Computed values

## PtAl2 intermetallic [Fm-3m], Ag dopant on a Pt site
RPBE on r²SCAN geometries results
remark: not checked against measurements
dissolution energy of Ag with elemental bulk Ag and Pt as reference states: 2.58 eV